Computed values

According to r²SCAN+rVV10, a surface Si atom (bonded to Cl and Si, and to 2 O of the adsorbate; 1.6 Å below the adsorbate-free surface's top heavy atom) beside reacted RuO4 (split into O2Ru (on Ge and Si), O (on Ge and Si) and O (on Si)) on Si0.5Ge0.5(100)-(2×1), with one Cl on each dimer atom (coverage 0.82 per nm²) (remark: one random arrangement of the alloy; other products may be lower) has a bond distance R(Si–Cl) of 2.01 Å, a silicon–silicon bond length of 2.28 Å, a length of the shortest silicon–oxygen bond to the adsorbate of 1.61 Å and a Si-O bond length to adsorbate (max) of 1.69 Å.